HISS+SOC run on Li2TeCl6 (space group P-31m, No. 162), ultrathin sheet, 3 layers finished: ionization potential = 7.96 eV
HSE run on mercury zinc telluride HgZnTe2 (space group Pna21, No. 33), (1 0 0) slab, 7.7 Å film finished: ionization potential = 5.57 eV